Mg2Zn3SeS4 [I-4m2]; AMSET (r2SCAN's bands fitted to HSE06's, with spin-orbit coupling); mobility of holes at 300 K by AMSET: 17.7 cm²/(V s); Seebeck coefficient with 10¹⁹ holes per cm³ at 300 K by AMSET: 441 μV/K; conductivity with 10¹⁹ holes per cm³ at 300 K by AMSET: 22 S/cm; mobility of holes at 300 K by AMSET along the second-best axis: 22 cm²/(V s); mobility with 10¹⁹ holes per cm³ at 300 K by AMSET: 14 cm²/(V s); rate at which polar phonons scatter holes in the pure crystal at 300 K: 68.2 per ps